C15 Co₂Nb (space group Fd-3m), +3% [111] uniaxial strain, lateral dimensions fixed
functional: SevenNet-0 (machine-learned potential)
energy relative to the unstrained cell: 9.260 meV/atom
uniaxial stress, positive in tension: 7.514 GPa

Ge2Si (space group P-3m1)
functional: r2SCANh
calculated band gap: 1.1 eV

InLu₃S₆ (space group R3)
functional: r2SCAN+D3(BJ)
remark: doubtful: it includes the strain energy of another functional's geometry
formation energy: -2.0 eV/atom

Li2GaBS4 (space group I-4)
functional: AFQMC
cohesive energy: 4.124 eV/atom

FeSi-type RuSi, +0.5% uniaxial deformation along [110]
functional: PET-MAD-S 1.6 (machine-learned potential)
lowest optical phonon at the zone centre (negative if imaginary): 136.3 cm⁻¹

Ga₂BP₃ (space group Imm2)
functional: optB88-vdW
volume: 17 Å³/atom

Na2LiInBr2Cl4 (space group P1), +1.6% uniaxial strain along [100]
functional: LDA+SOC
calculated band gap: 3.0 eV

SnAgBaNaTe₃S (space group P1)
functional: SCAN
remark: doubtful: it includes the strain energy of another functional's geometry
formation energy: -0.9 eV/atom